When a Ga vacancy near the interface between HfO$_{2}$ and GaAs(110) (3.3 Å into the GaAs from interface 2, the lower (110) face of GaAs against HfO2, at a site bonded to 4 As) is calculated with HSE (remark: one site in one model; this method missed its lab check), the isotropic As-75 hyperfine coupling of the atom with the most spin (charge state -2) is 425.9 MHz.
When an undercoordinated C site (one dangling bond, three bonds to Si) occupied by As instead of C near the interface of SiO$_{2}$ on {0001}-oriented 4H-SiC (0.9 Å into the 4H-SiC from interface 2, the C face, (000-1), of 4H-SiC against SiO2) is calculated with HSE (remark: one site in one model; this method missed its lab check), the isotropic As-75 hyperfine coupling of the atom with the most spin (charge state +1) is 22.4 MHz.